Calculated properties

formula & space group & case & method & result \\
\hline
ZrPdSn & Pnma, orthorhombic & - & r2SCAN meta-GGA & ε2^inter(0.5 eV) 46; ε2^inter(0.75 eV) 38; ε2^inter(1 eV) 39; ε2^inter(1.25 eV) 34; ε2^inter(1.5 eV) 25; ε2^inter(2 eV) 19 \\
MgFeTiO4 & P4122, tetragonal & - & r2SCAN+U & elastic tensor component C11 272 GPa; elastic tensor component C12 94.0 GPa; elastic tensor component C13 138 GPa; elastic tensor component C33 195 GPa; elastic tensor component C44 92.0 GPa; elastic tensor component C66 47.9 GPa \\
SrMgCuSi2 & I-4m2, tetragonal & - & r2SCAN meta-GGA & DOS at the Fermi level 0.22 per eV per atom \\
double perovskite LiSm2OsO6 & - & recoil-free γ-ray resonance absorption by osmium-189 & r2SCAN meta-GGA & Os Mössbauer isomer shift with respect to the ¹⁸⁹Ir source -0.22 mm/s \\